Simulation summary

We ran r2SCAN+rVV10 on BaBi$_3$ (Pm$\bar{3}$m, no. 221) and found that its N(E$_F$) is 0.51 per eV per atom.
When Sr$_2$In$_3$Ge (Cm, no. 8) is calculated with DFT (r2SCAN), the N(E$_F$) is 0.37 per eV per atom.
When MgHf$_3$Ru$_2$ (P4/mmm, no. 123) is calculated with DFT (r2SCAN), the N(E$_F$) is 0.24 per eV per atom.
We ran DFT (r2SCAN) on Pd$_7$Cu$_4$Au (P$\bar{3}$m1, no. 164) and found that its N(E$_F$) is 0.69 per eV per atom.